DFT results

* BiSbTl2 (space group I-42d): TASK density of states within about 0.2 eV of the Fermi energy 0.108 states/eV per atom
* Al3Zn (space group C2/m): DFT-r2SCAN density of states within about 0.2 eV of the Fermi energy 0.339 states/eV per atom, average electron speed at the Fermi level 12.84 10⁵ m/s, Drude plasma energy ħω_p averaged over directions 11.04 eV, ρ × λ (directional average) 6.108 10⁻¹⁶ Ω m²